Calculated properties

Calculations on the MoCl(CO)₃ + Cl⁻ channel of DEA to gaseous MoCl₂(CO)₃ with PBE0-D3(BJ)//ωB97X-D3(BJ) (remark: not checked against measurements; a ground state's spin is unsure) yield a thermochemical threshold at 0 K of -0.48 eV.
With B2GP-PLYP-D3(BJ)//ωB97X-D3(BJ), we obtain for the gas-phase dissociative electron attachment e⁻ + CuCp(OH) → CuCp⁻ + OH (remark: not checked against measurements; the double hybrid and the other functionals disagree; a structure keeps a stray imaginary mode) a thermochemical threshold at 0 K of 1.37 eV.